* amorphous-phase InGaZnO4, In atom (with a share of the trapped electrons; neighbours O at 2.19, 2.20, 2.23, 2.24 and 2.28 Å; nearest metal Ga at 2.95 Å; 1.85 Å from the defect) at an O vacancy (charge 0; the missing O was bonded to 3 In and 1 Ga; nearest metals Ga at 1.4 Å, In at 1.9 Å, In at 2.2 Å, In at 2.6 Å and Ga at 3.4 Å): r²SCAN ΔSCF (remark: not checked against measurements; a learned potential made the glass) core-electron binding energy shift ΔCEBE of In 3d from the In mean in the defect-free film -0.19 eV